Computed values

A neutral Se vacancy (site 2 of 2) in Pt4SSe2Te5 (P3m1) (36-atom cell) was studied in HSE06, where its mean density of states in a window of roughly ±0.4 eV centred on EF equals 0.311 states/eV per atom.

La2PdCuGe2 (P-6m2) was studied in MVS, where its mean density of states in a window of roughly ±0.4 eV centred on EF equals 0.453 states/eV per atom.

Within HSE06, Au2CuSn3 (P21/m) is found to have a mean density of states in a window of roughly ±0.4 eV centred on EF of 0.308 states/eV per atom.

Substitutional Ta on the Re site (site 1 of 2) in Re3MoO12 (Pmmm) (1 in 6) was studied in PBEsol, where its mean density of states in a window of roughly ±0.4 eV centred on EF equals 0.168 states/eV per atom.

Within PBEsol, Ga substituting for B in Sc2FeIr5B2 (P4/mbm) (1 in 8) is found to have a mean density of states in a window of roughly ±0.4 eV centred on EF of 0.469 states/eV per atom, a DOS spin polarization near EF of -7.91 %, a M_tot per cell of 15.83 μB and a maximum local spin moment of 3.091 μB.

YScPt2 (P21/m) was studied in HSE06, where its mean density of states in a window of roughly ±0.4 eV centred on EF equals 0.434 states/eV per atom.

A neutral Sb-on-Pd antisite (12-fold site) in Pd6SnSb2 (P-62m) (27-atom cell) was studied in r2SCAN, where its mean density of states in a window of roughly ±0.4 eV centred on EF equals 0.378 states/eV per atom.

Within HSE06, SrCa2In2Ge (Cmcm) is found to have a mean density of states in a window of roughly ±0.4 eV centred on EF of 0.331 states/eV per atom.

Substitutional Cu on the Al site in Ni5Al2Ge (C2/m) (1 in 8) was studied in HISS, where its mean density of states in a window of roughly ±0.4 eV centred on EF equals 0.296 states/eV per atom.

LiAg3Ru2O6 (C2/m) was studied in r2SCAN, where its mean density of states in a window of roughly ±0.4 eV centred on EF equals 0.223 states/eV per atom, its DOS spin polarization near EF equals -98.86 % and its maximum local spin moment equals 1.318 μB.

Substitutional Li on the Zn site in YHfZn2 (P4/mmm) (1 in 16) was studied in r2SCAN, where its mean density of states in a window of roughly ±0.4 eV centred on EF equals 0.665 states/eV per atom.

Pd5Cu5B2 (F-43m) was studied in rMS-RPBEl, where its mean density of states in a window of roughly ±0.4 eV centred on EF equals 0.316 states/eV per atom.

Within optB88-vdW, substitutional Ga on the Ge site (site 1 of 2) in SrLaRu2Ge2 (P4mm) (1 in 8) is found to have a mean density of states in a window of roughly ±0.4 eV centred on EF of 0.631 states/eV per atom.

A neutral Sr vacancy in SrCaAg (I4mm) (27-atom cell) was studied in PBEsol, where its mean density of states in a window of roughly ±0.4 eV centred on EF equals 0.862 states/eV per atom.

Within PBEsol, Ag substituting for In (site 2 of 3) in Pt3In2 (P63/mmc) (1 in 16) is found to have a mean density of states in a window of roughly ±0.4 eV centred on EF of 0.365 states/eV per atom.

Pt8ZrSn7 (Pmm2) (middle pair) was studied in r2SCAN, where its mean density of states in a window of roughly ±0.4 eV centred on EF equals 0.356 states/eV per atom and its pair interaction energy E_int (negative values indicate attraction) equals 0.009 eV.

Substitutional Y on the Sc site (next to 12 Ga) in Sc3Cu2Ga9 (Immm) (11.1% Y) was studied in HISS, where its mean density of states in a window of roughly ±0.4 eV centred on EF equals 0.270 states/eV per atom.

Within r²SCAN+SOC, a neutral N interstitial in Sc2Cu2Bi (P4/mbm) (30-atom cell) is found to have a mean density of states in a window of roughly ±0.4 eV centred on EF of 0.466 states/eV per atom.

Within MS1, AlGaIn6N6As2 (Cm) is found to have a mean density of states in a window of roughly ±0.4 eV centred on EF of 0.084 states/eV per atom.

Within LDA, substitutional Sb on the C site (site 1 of 3) in Cu2C3S3 (P-1) (1 in 12) is found to have a mean density of states in a window of roughly ±0.4 eV centred on EF of 0.274 states/eV per atom.

Within LDA, CaSc2Cu9 (C2/m) (remark: doubtful: the k-mesh, or the interpolation on it, may be too coarse) is found to have a mean density of states in a window of roughly ±0.4 eV centred on EF of 0.651 states/eV per atom.

A neutral Nb vacancy (site 2 of 2) in Ca2Nb3O8 (C2/m) (26-atom cell) was studied in PBEsol (remark: doubtful: a missing or small moment may come from starting with too little spin, or none), where its mean density of states in a window of roughly ±0.4 eV centred on EF equals 0.112 states/eV per atom.

RhNiCu2 (R-3m) was studied in r2SCAN, where its mean density of states in a window of roughly ±0.4 eV centred on EF equals 0.974 states/eV per atom, its DOS spin polarization near EF equals -37.87 % and its maximum local spin moment equals 0.532 μB.

Within WC, D019 Ni3In is found to have a mean density of states in a window of roughly ±0.4 eV centred on EF of 1.146 states/eV per atom, a DOS spin polarization near EF of -20.18 % and a maximum local spin moment of 0.190 μB.